First-principles data

Task: estimate the DFT-LDA result for tetragonal Ge2 Si4 W3 (I4/mmm) (+2.25% biaxial strain in the (001) plane).
Answer: average DOS within approximately ±0.2 eV of the Fermi level 0.136 states/eV per atom

Q: What does r2SCAN meta-GGA give for tetragonal Ag1 Pr1 Sc1 Zn1 (P4mm)?
A: The average DOS within approximately ±0.2 eV of the Fermi level is 1.056 states/eV per atom, the mean Fermi velocity ⟨v_F⟩ is 2.722 10⁵ m/s, the spin polarization near E_F is 43.48 % and the largest local spin magnetic moment μ_spin is 2.332 μB.

Task: estimate the DFT (PBEsol) result for rhombohedral C1 N4 Zr5 (R3̄m).
Answer: average DOS within approximately ±0.2 eV of the Fermi level 0.302 states/eV per atom

Task: estimate the MS2 result for hexagonal Mo3 N4 Ti1 (P6̄m2) (+1.6% uniaxial strain along [11-20]).
Answer: average DOS within approximately ±0.2 eV of the Fermi level 0.436 states/eV per atom, E_strain 3.863 meV atom⁻¹ and uniaxial tensile stress (negative in compression) 7.804 GPa

Q: What does DFT-LDA give for trigonal Mo1 N2 W1 (P3m1)?
A: The average DOS within approximately ±0.2 eV of the Fermi level is 0.335 states/eV per atom.

Task: estimate the DFT (PBEsol) result for orthorhombic Ag1 Cu1 Ga1 Pt1 (Pmmm).
Answer: average DOS within approximately ±0.2 eV of the Fermi level 0.396 states/eV per atom and mean Fermi velocity ⟨v_F⟩ 6.758 10⁵ m/s

Task: estimate the DFT (PBEsol) result for trigonal Co1 Ni1 Ru1 Si6 (P3m1) (-2% uniaxial strain along [1-100]).
Answer: average DOS within approximately ±0.2 eV of the Fermi level 0.355 states/eV per atom, E_strain 2.762 meV atom⁻¹ and uniaxial tensile stress (negative in compression) -2.937 GPa

Task: estimate the DFT (PBEsol) result for CsLaSi4 (Pmmm) (on the lattice of RbLaSi4).
Answer: average DOS within approximately ±0.2 eV of the Fermi level 0.329 states/eV per atom

Q: What does DFT (PBEsol) give for Sb3InO4S2 (Amm2) (at 8 GPa)?
A: The average DOS within approximately ±0.2 eV of the Fermi level is 0.060 states/eV per atom.

Task: estimate the DFT (PBEsol) result for YTaPt2 (Amm2).
Answer: average DOS within approximately ±0.2 eV of the Fermi level 0.605 states/eV per atom and mean Fermi velocity ⟨v_F⟩ 3.441 10⁵ m/s

Task: estimate the DFT (PBEsol) result for Re3Si (Pm-3n).
Answer: average DOS within approximately ±0.2 eV of the Fermi level 0.869 states/eV per atom

Task: estimate the PW91 result for LaRh2As2 (P4/nmm) (-1.5% biaxial strain in the (001) plane).
Answer: average DOS within approximately ±0.2 eV of the Fermi level 0.619 states/eV per atom